* HfNbC2 (Pmmn, no. 59): DFT-PBE lattice parameter a 3.220 Å, length of lattice vector b 4.570 Å, cell parameter along the c axis 6.454 Å
* rhombohedral antimony, neutral vacancy (VSb), calculated in a cell of 32 atoms: DFT-PBE density of states N(E) averaged over approximately E_F ± 0.4 eV 0.338 states/eV per atom
* InAl3P4 (Cm, no. 8): HSE06@PBE theoretical bandgap 2.40 eV
* delafossite copper indium oxide (R-3m, no. 166): DFT-PBEsol theoretical minimum direct energy gap 0.738 eV
* AlBAs2(11-20) slab (R3m, no. 160), 7.4 Å thin film: DFT-PBE electron affinity 4.39 eV
* PtNiSi2(010) slab (Pmc21, no. 26), 11.5 Å thin film: DFT-PBE vacuum work function 4.79 eV
* Pt2Si (diplatinum silicide) (I4/mmm, no. 139): DFT-PBEsol lattice parameter a 3.930 Å, cell parameter along the c axis 5.943 Å, volumetric mass density 15.13 g/cc, mean nearest-neighbor separation 2.464 Å, shortest interatomic distance 2.464 Å; vs experimental value: a = 3.93, c = 5.92 Å (ZrH2 type), density 15.196 g/cm³ (α, ZrH2 type, at 34 at.% Si, X-ray density)
* Ga2AlAs2Sb (Pmn21, no. 31), phosphorus atom occupying an antimony lattice site (PSb), substitution level 1/4: DFT-PBEsol ΔE_sub -0.57 eV